[r²SCAN] (0 1 0) cuprous oxide surface in Cmcm, top layer Cu, then O: shift of the outer Cu atoms toward the vacuum, relative to the slab midplane = -0.25 Å